Ba5ZrN4F2 (Amm2, #38) by r²SCAN => modulus of rigidity 20.6 GPa, E-modulus 55.3 GPa, lateral contraction ratio ν 0.34, density 5.45 g cm⁻³, inverse volume compressibility 58.2 GPa, universal elastic anisotropy index 0.48
delafossite-type NdCuO2 by r²SCAN => modulus of rigidity 28.7 GPa, E-modulus 79.6 GPa, lateral contraction ratio ν 0.39, density 5.78 g cm⁻³, inverse volume compressibility 115 GPa, universal elastic anisotropy index 4.2
Fe2CoPt6 (Fmmm, #69) by r²SCAN => modulus of rigidity 90.6 GPa, E-modulus 241 GPa, lateral contraction ratio ν 0.33, density 17.3 g cm⁻³, inverse volume compressibility 234 GPa, universal elastic anisotropy index 0.61
KScP2O7 (P21/c) by r²SCAN => modulus of rigidity 32.4 GPa, E-modulus 78.2 GPa, lateral contraction ratio ν 0.21, density 2.74 g cm⁻³, inverse volume compressibility 42.1 GPa, universal elastic anisotropy index 1.2
LaCoSn (C2/m, #12) by r²SCAN => modulus of rigidity 28.0 GPa, E-modulus 71.5 GPa, lateral contraction ratio ν 0.28, density 7.50 g cm⁻³, inverse volume compressibility 46.6 GPa, universal elastic anisotropy index 3.0
Ca2Sc2Sb2P (I4/mmm, #139) by r²SCAN+rVV10 => modulus of rigidity 33.9 GPa, E-modulus 84.9 GPa, lateral contraction ratio ν 0.25, density 3.90 g cm⁻³, inverse volume compressibility 57.4 GPa, universal elastic anisotropy index 1.4
CoNi8 (I4/mmm, #139) by r²SCAN => modulus of rigidity 111 GPa, E-modulus 285 GPa, lateral contraction ratio ν 0.29, density 9.27 g cm⁻³, inverse volume compressibility 223 GPa, universal elastic anisotropy index 0.86
Hf4C2BiTe (P-6m2, #187) by r²SCAN => modulus of rigidity 76.1 GPa, E-modulus 194 GPa, lateral contraction ratio ν 0.27, density 12.5 g cm⁻³, inverse volume compressibility 144 GPa, universal elastic anisotropy index 0.26